Within PBEsol, rhombohedral K2BaSnI6 in R3 (+1.6% [11-20] uniaxial strain) (remark: without LO-TO splitting) is found to have an ω_max(Γ) of 108 cm⁻¹. hexagonal Ag3Cu in P63/mmc was studied in LDA, where its density of states within about 0.2 eV of the Fermi energy equals 0.310 states/eV per atom. Within PBEsol, trigonal BaCaAg2As2 in P-3m1 is found to have a C44 of 31.45 GPa, a Voigt-Reuss-Hill Poisson ratio ν_VRH of 0.253, a longitudinal sound velocity vl (polycrystalline) of 4.013 km/s, a S-wave velocity of the polycrystalline material of 2.308 km/s and a Debye temperature from elastic constants of 264.8 K. Within PET-OMAD-S (machine-learned potential), tetragonal V4CrFe in P4/mmm (remark: without LO-TO splitting) is found to have an ω_max(Γ) of 325 cm⁻¹.